DFT results

Calculations on KMnBiCl6 (P312, trigonal) (spin-restricted) with DFT-PBEsol yield an energy relative to the ferromagnetic start of 2215 meV per Mn atom.
Calculations on Mn2HfTeO8 (Cmmm, orthorhombic) (spin-restricted) with PBEsol+SOC yield an energy relative to the ferromagnetic start of 1010 meV per Mn atom.
With DFT-r2SCAN, we obtain for Pd8Mn (I4/mmm, tetragonal) (ferromagnetic (110) planes stacked antiferromagnetically) (remark: doubtful: it includes the strain energy of another functional's geometry) an energy relative to the ferromagnetic start of 42.39 meV per Mn atom.
With DFT (LDA), we obtain for MnGaAl3 (Imma) (no spin) (remark: doubtful: it includes the strain energy of another functional's geometry) an energy relative to the ferromagnetic start of -2.27 meV per Mn atom.